Simulation summary

HSE run on HfMoGa (space group I4mm, no. 107) finished: density of states within about 0.2 eV of the Fermi level = 0.698 states/eV per atom, mean Fermi velocity = 2.904 10⁵ m/s, shear modulus (Hill average) = 76.37 GPa, Young's modulus (Hill average) = 198.1 GPa, elastic constant C11 = 257.2 GPa, elastic constant C12 = 134.6 GPa
HSE run on La₂PtAu (space group R3̄m, no. 166) finished: density of states within about 0.2 eV of the Fermi level = 0.495 states/eV per atom, mean Fermi velocity = 5.257 10⁵ m/s, shear modulus (Hill average) = 21.38 GPa, Young's modulus (Hill average) = 57.65 GPa, elastic constant C11 = 92.12 GPa, elastic constant C12 = 43.41 GPa